Q: What does MACE-MPA-0 (machine-learned potential) give for Mo₄S₂Se₃Te₃ [P3m1, no. 156] (remark: doubtful: it includes the strain energy of another functional's geometry)?
A: The formation energy from the elements is -0.50 eV/atom.

Experiment gives Ge3N4 (phase not stated) a formation enthalpy of -68.2 kJ/mol (298 K).
Task: estimate the r²SCAN result for spinel trigermanium tetranitride (remark: doubtful: it includes the strain energy of another functional's geometry).
Answer: formation energy from the elements -0.09 eV/atom

Q: What does GGA-PBE give for Hg₃CdS₃Se [Amm2, no. 38]?
A: The formation energy from the elements is -0.28 eV/atom.

Task: estimate the GGA-PBE result for TeMoO₆ [Amm2, no. 38] (remark: doubtful: it includes the strain energy of another functional's geometry).
Answer: formation energy from the elements -0.92 eV/atom